Simulation summary

180° domain wall on the (10-10) plane in wurtzite CuI, the zigzag inversion boundary IDB*, at +3% biaxial strain across the polar axis; r²SCAN+rVV10 (remark: this method missed its lab check); interfacial expansion normal to the DW: -9 pm
180° domain wall on the (31-40) plane in wurtzite GaN, an IDB* with a kink every 3½ cells, whose step moves those kinks, at -2% biaxial strain across the polar axis; r²SCAN+rVV10 (remark: this method missed its lab check); interfacial expansion normal to the DW: 5 pm